Calculated properties

| formula | system | functional | remark | result |
|---|---|---|---|---|
| a-SiO2 slab with 4.1 surface OH per nm² | reaction O-H* + Ru(EtCp)2 → O-Ru(EtCp)* + EtCpH (Ru(EtCp)2 = bis(ethylcyclopentadienyl)ruthenium) at a full inhibitor layer of benzoic acid (bound by PhCOOH + OH* → C7H5O2* + H2O; 3.4 per nm²), 1.45 nm² supercell, gas pressure 10 Pa | transition-state theory on optB88-vdW//r²SCAN+rVV10 | not checked against measurements; from a constrained structure, not a true saddle; one patch of a glass that a learned potential made; the slab has a lower form; with estimated vibrations | log10 k_fwd (k_fwd in s⁻¹, adsorbed reactant) at 250 °C -54.6 |
| hydroxylated (0001) surface of wurtzite ZnO with 5.6 bridging OH groups per nm² | reaction Hf(NMe2)4 → Hf(NMe2)3* + NMe2* (Hf(NMe2)4 = tetrakis(dimethylamido)hafnium) at a full inhibitor layer of aniline (bound by aniline + OH* → C6H6N* + H2O; 4.9 per nm²), less one molecule per cell,, 1.44 nm² supercell, gas pressure 10 Pa | transition-state theory on rev-vdW-DF2//r²SCAN+rVV10 | not checked against measurements; from a constrained structure, not a true saddle; the polar slab has an unscreened field; with estimated vibrations | log10 k_fwd (k_fwd in s⁻¹, adsorbed reactant) at 250 °C -32.8 |
| a-MoO3 with 4.1 OH/nm² (Mo native oxide model) | reaction [C6H6N]* + Ru(EtCp)2 → EtCp* + [C6H6N]Ru(EtCp) (Ru(EtCp)2 = bis(ethylcyclopentadienyl)ruthenium) at a full inhibitor layer of aniline (bound by aniline + OH* → C6H6N* + H2O; 2.7 per nm²), 1.46 nm² supercell, gas pressure 10 Pa | transition-state theory on rev-vdW-DF2//r²SCAN+rVV10 | not checked against measurements; a structure isn't fully relaxed; from a constrained structure, not a true saddle; one patch of a glass that a learned potential made; with estimated vibrations | log10 k_fwd (k_fwd in s⁻¹, adsorbed reactant) at 250 °C -8.5 |
| bare W(110) | reaction Hf(NMe2)4 → Hf(NMe2)3* + NMe2* (Hf(NMe2)4 = tetrakis(dimethylamido)hafnium) at a full inhibitor layer of pentanenitrile (bound by BuCN → C5H8N* + ½ H2; 2.7 per nm²), 1.48 nm² cell, gas at 10 Pa | transition-state theory on optB88-vdW//r²SCAN+rVV10 | not checked against measurements; with estimated vibrations | log10 k_fwd (k_fwd in s⁻¹, adsorbed reactant) at 250 °C -10.3 |
| a-Al2O3 slab with 7.2 surface OH per nm² | reaction O-[C4H11Si]* + MoO2Cl2 → O-MoOCl2(O[C4H11Si])* at a full inhibitor layer of butylsilane (bound by SiH3(nBu) + H* → SiC4H11* + H2; 2.7 per nm²), 1.11 nm² supercell, gas pressure 10 Pa | transition-state theory on optB88-vdW//r²SCAN+rVV10 | not checked against measurements; from a constrained structure, not a true saddle; one patch of a glass that a learned potential made; the slab has a lower form; with estimated vibrations | log10 k_fwd (k_fwd in s⁻¹, adsorbed reactant) at 400 °C 6.4 |
| hydroxylated monoclinic HfO2(-111) slab with a terminal OH density of 2.3 nm⁻² and a bridging OH density of 2.3 nm⁻² | reaction O-H* + HfCl4 → O-HfCl3* + HCl at a full inhibitor layer of aniline (bound by aniline + OH* → C6H6N* + H2O; 4.6 per nm²), less one molecule per cell,, 1.31 nm² supercell, gas pressure 10 Pa | transition-state theory on rev-vdW-DF2//r²SCAN+rVV10 | not checked against measurements; with estimated vibrations | log10 k_fwd (k_fwd in s⁻¹, adsorbed reactant) at 250 °C 3.0 |
| Co(0001) (clean surface) | reaction [C5H7O2]* + CoCp(CO)2 → [C5H7O2]Co(C5H5)(CO)* + CO (CoCp(CO)2 = dicarbonyl(cyclopentadienyl)cobalt) at a full inhibitor layer of acetylacetone (enol) (bound by Hacac → C5H7O2* + ½ H2; 2.7 per nm²), less one molecule per cell,, 1.47 nm² supercell, gas pressure 10 Pa | transition-state theory on rev-vdW-DF2//r²SCAN+rVV10 | not checked against measurements; from a constrained structure, not a true saddle; with estimated vibrations | log10 k_fwd (k_fwd in s⁻¹, adsorbed reactant) at 250 °C 1.0 |
| distorted bare cubic TaN(100) surface | reaction Ru(dmbd)(CO)3 → Ru(dmbd)(CO)2* + CO* (Ru(dmbd)(CO)3 = tricarbonyl(2,3-dimethylbutadiene)ruthenium), 1.54 nm² supercell, gas pressure 10 Pa | transition-state theory on optB88-vdW//r²SCAN+rVV10 | r2SCAN+rVV10 missed its lab check on sticking probabilities; a lower path may exist; a structure isn't fully relaxed; an unconfirmed saddle; includes a rearrangement of the surface; its electronic state is in doubt; the adsorbed molecule has a nearly broken bond; the ideal slab's distortion is peculiar to this cell; with estimated vibrations | log10 k_fwd (k_fwd in s⁻¹, adsorbed reactant) at 250 °C 5.9 |
| hexagonal La2O3(0001) surface with a hydroxyl density of 10.0 OH/nm² | reaction Ru(tmm)(CO)3 → Ru(tmm)(CO)2* + CO (Ru(tmm)(CO)3 = tricarbonyl(trimethylenemethane)ruthenium) at a full inhibitor layer of butanethiol (bound by BuSH + OH* → C4H9S* + H2O; 5.8 per nm²), 1.20 nm² supercell, gas pressure 10 Pa | transition-state theory on ωB97M-V//r²SCAN+rVV10 | not checked against measurements; from a constrained structure, not a true saddle; the slab has a lower form; the surface has many forms, and lower ones may exist; with estimated vibrations | log10 k_fwd (k_fwd in s⁻¹, adsorbed reactant) at 250 °C -66.9 |
| Ru(0001) (clean surface) | reaction HfCl4 → HfCl3* + Cl* at a full inhibitor layer of methanesulfonic acid (bound by MeSO3H → CH3SO3* + ½ H2; 5.7 per nm²), less one molecule per cell,, 1.57 nm² supercell, gas pressure 10 Pa | transition-state theory on optB88-vdW//r²SCAN+rVV10 | not checked against measurements; a lower path may exist; an inhibitor lifts off the surface, over an unknown barrier; from a constrained structure, not a true saddle; includes a rearrangement of the surface; the inhibitors move aside, over an unknown barrier; the top may be a constrained point on the way into the layer; with estimated vibrations | log10 k_fwd (k_fwd in s⁻¹, adsorbed reactant) at 250 °C -0.6 |
| O-Ru(cymene)(chd·H)*-decorated amorphous TiO2 (4.1 OH per nm²), made by O-H* + Ru(cymene)(chd) → O-Ru(cymene)(chd·H)* | reaction Ru(cymene)(chd·H)* + H2 → RuH(cymene)(chd·H)* + H* (with that H on an atom that held the fragment, and then RuC16H24 leaves to the gas), 1.46 nm² supercell, gas pressure 10 Pa | transition-state theory on rev-vdW-DF2//r²SCAN+rVV10 | not checked against measurements; a lower path may exist; one patch of a glass that a learned potential made | log10 k_fwd (k_fwd in s⁻¹, adsorbed reactant) at 250 °C 0.0 |
| Pt(111) (clean surface) | reaction Ru(tmm)(CO)3 → C7H5O3Ru* + H* (by C-H scission; Ru(tmm)(CO)3 = tricarbonyl(trimethylenemethane)ruthenium) at a full inhibitor layer of acetic acid (bound by AcOH → C2H3O2* + ½ H2; 7.2 per nm²), 1.67 nm² supercell, gas pressure 10 Pa | transition-state theory on r²SCAN+rVV10 | not checked against measurements; a structure isn't fully relaxed; an inhibitor lifts off the surface, over an unknown barrier; from a constrained structure, not a true saddle; includes a rearrangement of the surface; other bonds change too; the inhibitors move aside, over an unknown barrier; with estimated vibrations | log10 k_fwd (k_fwd in s⁻¹, adsorbed reactant) at 250 °C -24.1 |
| Cu(111) (clean surface) | reaction [C4H9S]* + TiBr4 → Br* + [C4H9S]TiBr3 at a full inhibitor layer of butanethiol (bound by BuSH → C4H9S* + ½ H2; 6.1 per nm²), 1.48 nm² supercell, gas pressure 10 Pa | transition-state theory on rev-vdW-DF2//r²SCAN+rVV10 | not checked against measurements; an inhibitor lifts off the surface, over an unknown barrier; from a constrained structure, not a true saddle; includes a rearrangement of the surface; the top may be a constrained point on the way into the layer; with estimated vibrations | log10 k_fwd (k_fwd in s⁻¹, adsorbed reactant) at 400 °C -11.9 |
| a-Si3N4 with an areal density of 4.3 per nm² for NH2 and 4.3 per nm² for NH | reaction N-H* + HfCl4 → N-HfCl3* + HCl at a full inhibitor layer of octylphosphonic acid (bound by OctPO3H2 + NH2* → PC8H18O3* + NH3; 4.3 per nm²), 1.16 nm² supercell, gas pressure 10 Pa | transition-state theory on optB88-vdW//r²SCAN+rVV10 | not checked against measurements; from a constrained structure, not a true saddle; its edge-sharing tetrahedra may be unusually reactive; one patch of a glass that a learned potential made; the slab has a lower form; with estimated vibrations | log10 k_fwd (k_fwd in s⁻¹, adsorbed reactant) at 250 °C -26.6 |
| H-terminated Si(110) (one H per top-layer Si atom) | reaction MoCl5 → MoCl5* (in which the surface's Si-Si bond parts), 1.25 nm² supercell, gas pressure 10 Pa | transition-state theory on optB88-vdW//r²SCAN+rVV10 | r2SCAN+rVV10 missed its lab check on sticking probabilities; with estimated vibrations | log10 k_fwd (k_fwd in s⁻¹, adsorbed reactant) at 250 °C 5.4 |
| Si0.5Ge0.5(100)-(2×1) with the dangling bond of each dimer atom saturated by one Cl | reaction Cl* + PH2(tBu) → H* + PH(tBu)Cl (PH2(tBu) = (tert-butyl)phosphine), 1.22 nm² supercell, gas pressure 10 Pa | transition-state theory on optB88-vdW//r²SCAN+rVV10 | r2SCAN+rVV10 missed its lab check on sticking probabilities; a lower path may exist; a lower, reacted state exists; one random arrangement of the alloy; with estimated vibrations | log10 k_fwd (k_fwd in s⁻¹, adsorbed reactant) at 250 °C -5.1 |
| clean NiAl (110) facet | reaction [C4H9S]* + HfCl4 → Cl* + [C4H9S]HfCl3 at a full inhibitor layer of butanethiol (bound by BuSH → C4H9S* + ½ H2; 6.5 per nm²), less one molecule per cell,, 0.92 nm² supercell, gas pressure 10 Pa | transition-state theory on optB88-vdW//r²SCAN+rVV10 | not checked against measurements; a structure isn't fully relaxed; from a constrained structure, not a true saddle; the reference layer relaxed to a lower form; the top may be a constrained point on the way into the layer; with estimated vibrations | log10 k_fwd (k_fwd in s⁻¹, adsorbed reactant) at 250 °C -22.3 |
| clean TiN (100) facet | reaction InMe3 → InMe2* + Me* (InMe3 = trimethylindium) at a full inhibitor layer of butanethiol (bound by BuSH → C4H9S* + ½ H2; 5.6 per nm²), less one molecule per cell,, 1.78 nm² supercell, gas pressure 10 Pa | transition-state theory on optB88-vdW//r²SCAN+rVV10 | not checked against measurements; from a constrained structure, not a true saddle; its electronic state is in doubt; the inhibitors move aside, over an unknown barrier; the reference layer relaxed to a lower form; the top may be a constrained point on the way into the layer; with estimated vibrations | log10 k_fwd (k_fwd in s⁻¹, adsorbed reactant) at 250 °C 1.4 |
| clean (001) surface of C54-TiSi2 | reaction [C2H6N]* + Ru(tmm)(CO)3 → [C2H6N]Ru(tmm)(CO)2* + CO (Ru(tmm)(CO)3 = tricarbonyl(trimethylenemethane)ruthenium) at a full inhibitor layer of bis(dimethylamino)dimethylsilane (bound by SiMe2(NMe2)2 → SiC4H12N* + C2H6N*; 1.3 per nm²), 1.57 nm² supercell, gas pressure 10 Pa | transition-state theory on optB88-vdW//r²SCAN+rVV10 | not checked against measurements; a higher saddle may lie on the way; from a constrained structure, not a true saddle; the constraint may raise the top; the slab has a lower form; the true top may be higher; with estimated vibrations | log10 k_fwd (k_fwd in s⁻¹, adsorbed reactant) at 250 °C -23.9 |
| a-Ta2O5 slab with 4.7 surface OH per nm² | reaction Mo(MeCp)(CO)2(NO) → Mo(MeCp)(CO)(NO)* + CO (Mo(MeCp)(CO)2(NO) = dicarbonyl(methylcyclopentadienyl)(nitrosyl)molybdenum), 1.27 nm² supercell, gas pressure 10 Pa | transition-state theory on rev-vdW-DF2//r²SCAN+rVV10 | this method missed its lab check on sticking probabilities; one patch of a glass that a learned potential made; other bonds change too; the slab has a lower form; with estimated vibrations | log10 k_fwd (k_fwd in s⁻¹, adsorbed reactant) at 250 °C -1.9 |
| dimerized Ge(100)-(2×1) surface saturated with one H atom per dimer atom | reaction Ge-H* + PH2(tBu) → Ge-tBu* + PH3 (PH2(tBu) = (tert-butyl)phosphine), 1.28 nm² supercell, gas pressure 10 Pa | transition-state theory on ωB97M-V//r²SCAN+rVV10 | r2SCAN+rVV10 missed its lab check on sticking probabilities; from a constrained structure, not a true saddle; with estimated vibrations | log10 k_fwd (k_fwd in s⁻¹, adsorbed reactant) at 250 °C -12.9 |
| native cobalt oxide, modelled as wurtzite CoO(0001) with 5.7 bridging OH/nm² | reaction O-[C6H11]* + Hf(NMe2)4 → O-Hf(NMe2)3* + [C6H11]NMe2* (Hf(NMe2)4 = tetrakis(dimethylamido)hafnium) at a full inhibitor layer of 3-hexyne (bound by hexyne + H* → C6H11*; 2.8 per nm²), less one molecule per cell,, 1.40 nm² supercell, gas pressure 10 Pa | transition-state theory on HSE06-D3(BJ)//r²SCAN+rVV10 | not checked against measurements; an unconfirmed saddle; with estimated vibrations | log10 k_fwd (k_fwd in s⁻¹, adsorbed reactant) at 250 °C -8.9 |
| amorphous WO3 with 4.1 OH per nm² (a model of tungsten's native oxide), carrying the product of O-H* + Ru(dmbd)(CO)3 → O-Ru(CO)3(dmbd·H)* | reaction Ru(CO)3(dmbd·H)* + H2 → RuH(CO)3(dmbd·H)* + H* (with that H on an atom that held the fragment), 1.46 nm² supercell, gas pressure 10 Pa | transition-state theory on ωB97M-V//r²SCAN+rVV10 | not checked against measurements; an unconfirmed saddle; one patch of a glass that a learned potential made; with estimated vibrations | log10 k_fwd (k_fwd in s⁻¹, adsorbed reactant) at 250 °C 0.2 |
| NiSi(010) (bare, space group Pnma, shortest axis b) | reaction [C4H9S]* + Ru(EtCp)2 → EtCp* + [C4H9S]Ru(EtCp) (Ru(EtCp)2 = bis(ethylcyclopentadienyl)ruthenium) at a full inhibitor layer of butanethiol (bound by BuSH → C4H9S* + H*; 4.4 per nm²), 1.13 nm² supercell, gas pressure 10 Pa | transition-state theory on rev-vdW-DF2//r²SCAN+rVV10 | not checked against measurements; from a constrained structure, not a true saddle; the slab has a lower form; with estimated vibrations | log10 k_fwd (k_fwd in s⁻¹, adsorbed reactant) at 250 °C -38.9 |
| amorphous InGaZnO4 with 6.9 OH per nm² | reaction Ru(tmm)(CO)3 → Ru(tmm)(CO)2* + CO (Ru(tmm)(CO)3 = tricarbonyl(trimethylenemethane)ruthenium) at a full inhibitor layer of aniline (bound by aniline + OH* → C6H6N* + H2O; 4.3 per nm²), 1.16 nm² cell, gas at 10 Pa | transition-state theory on optB88-vdW//r²SCAN+rVV10 | not checked against measurements; from a constrained structure, not a true saddle; one patch of a glass that a learned potential made; the slab has a lower form; with estimated vibrations | log10 k_fwd (k_fwd in s⁻¹, adsorbed reactant) at 250 °C -29.4 |